DFT results

With HSE06, we obtain for double perovskite NaBa₂O₆I a calculated smallest direct gap of 4.559 eV. With HISS, we obtain for Ti₃Se₂S₄ (space group C2/m) (at a pressure of 2 GPa) (remark: doubtful) a calculated smallest direct gap of 1.212 eV. Calculations on RbBrF₂ (space group R-3m) with HSE06 yield a calculated smallest direct gap of 4.705 eV. With r2SCAN, we obtain for HfO2 (space group C2/m) a calculated smallest direct gap of 5.480 eV. In the lab, HfO2 (phase not stated) shows a smallest direct gap of 5.9 eV. With HSE06, we obtain for ordered In₀.₂₅Al₀.₇₅P₀.₂₅As₀.₇₅ (space group Pmm2) (at a pressure of 4 GPa) a calculated smallest direct gap of 1.984 eV. With HSE06+D3, we obtain for silyl bromide (space group Cmc2₁) (at a pressure of 3 GPa) a calculated smallest direct gap of 5.880 eV. With PBE0, we obtain for Cd₂Sn₂As₂BiSb (space group C2) (+2.4% strain along the [100] axis, no transverse cell relaxation) a calculated smallest direct gap of 0.509 eV, an energy relative to the unstrained cell of 4.107 meV/atom and a uniaxial stress, positive in tension of 1.688 GPa. Calculations on the rubidium zinc arsenide RbZnAs (space group P-6m2) with LDA yield a calculated smallest direct gap of 0.415 eV.